Computed values

Q: What does PBEsol give for the (010) surface of Na2MnCl4 (Pbam) (11.7 Å film)?
A: The electron affinity is 3.39 eV.

Task: estimate the PBE+D3 result for the (11-20) surface of KHgAs (P63/mmc) (6.8 Å film).
Answer: electron affinity 3.68 eV